At the r2SCAN on r2SCAN+rVV10 geometries level, a surface Hf atom (bonded to 6 O, and to N of the adsorbate; 1.7 Å below the adsorbate-free surface's top heavy atom; one of 2 alike) beside intact adsorbed Hf(NEtMe)4 on surface-hydroxylated m-HfO2(-111) (2.3 OH_t and 2.3 OH_br per nm²) (adsorbed at a surface density of 0.76 × 10¹⁴ per cm²) shows a Bader charge on Hf in the ground state of 2.65 e, a QTAIM charge of Hf in the presence of the core hole, including the hole's charge of 2.77 e and a full span of initial-state Hf 4f7/2 XPS shifts within the set of like atoms (highest − lowest) of 0.19 eV.